compound	space group	system	theory	remark	result
MnWSi2 (manganese tungsten silicide)	Amm2, orthorhombic	(0 1 0) face, 7.5 Å thick layer	PBEsol	doubtful	work function 4.68 eV
Bi2Se (bismuth selenide)	P-3m1, trigonal	(10-10) face, 10.8 Å thick layer	PBEsol	-	work function 4.21 eV
anti-rutile dititanium nitride	-	(1 0 0) face, 7.4 Å thick layer	PBE	-	work function 3.00 eV
Hf2ZrTiO8	Pm	neutral O vacancy (next to 3 Hf and 1 Zr), 24-atom cell, from the pure elements	MACE-MPA-0 (machine-learned potential)	-	formation energy 5.93 eV
D022 titanium trialuminide	I4/mmm, tetragonal	-	r2SCAN	-	density of states within about 0.4 eV of the Fermi level 0.412 states/eV per atom
cadmium chloride	R-3m, rhombohedral	2D slab, 1L nanosheet	PBE+D3(BJ)	-	cleavage energy 0.19 J/m2
Sr2HfZrO6	I4/m	(100) surface, 5.8 Å film	r2SCAN	-	electron affinity 1.35 eV
Hf2S3Se	P3m1	In substituting for Hf (next to 6 S), 1 in 8	optB88-vdW	-	substitution energy 4.61 eV